Simulation summary

| formula | case | theory | remark | result |
|---|---|---|---|---|
| substrate-free Hf0.5Zr0.5O2 film 2 cation layers thick, cut parallel to the (110) plane of the non-polar Pbcn crystal | bare slab with cations ordered in alternating Hf and Zr planes, Miller indices for a 5.0 × 5.7 × 5.2 Å cell | one-shot HSE06 on r²SCAN+rVV10 orbitals and geometries | not checked against measurements; the film left that phase as it relaxed, and what it became depends on the search; the k-mesh can miss a band edge | ionisation potential averaged over the two faces 7.36 eV; electron affinity averaged over both surfaces 1.55 eV; calculated energy gap (counting any surface states) 5.81 eV |
| isolated slab of 6 cation layers cleaved from bulk brookite TiO2 parallel to (001) | Miller indices based on a 9.2 × 5.4 × 5.1 Å unit cell, each surface carrying 2 extra O in peroxide form per 50 Å² cell | r²SCAN+rVV10 | the same calculation in HSE06 missed its lab check; the k-mesh can miss a band edge | ionisation potential from the bulk valence band maximum at the higher-vacuum-level face 7.74 eV; bulk-referenced ionization potential on the side with the lower vacuum level 7.66 eV |
| vacuum-separated ZrO2 (111) slab containing 5 cation layers and constructed from the monoclinic structure (space group P21/c) | bare slab subjected to a biaxial strain of -1.5% | one-shot HSE06 on r²SCAN+rVV10 orbitals and geometries | this method missed its lab check; the k-mesh can miss a band edge | ionization energy from the bulk VBM averaged over both surfaces 8.11 eV |
| vacuum-separated HfO2 (110) slab containing 7 cation layers and constructed from the monoclinic structure (space group P21/c) | no adsorbates | HSE06 on r²SCAN+rVV10 geometries | not checked against measurements; the k-mesh can miss a band edge | ionization energy (IE) on the side with the higher vacuum energy 6.41 eV; ionisation energy I measured to the lower of the slab's two vacuum levels 6.36 eV; depth of the conduction band minimum below the higher of the two surface vacuum levels 1.62 eV; electron affinity of the surface with the lower vacuum level 1.56 eV; calculated energy gap (counting any surface states) 4.79 eV |
| free-standing (100) film of 3 cation layers cut from body-centred tetragonal (P42/mnm) ZnO | indices based on a 5.5 × 5.5 × 3.3 Å unit cell, bare surfaces | HSE06 on r²SCAN+rVV10 geometries | this method missed its lab check; the k-mesh can miss a band edge | ionization energy from the bulk VBM averaged over both surfaces 6.80 eV |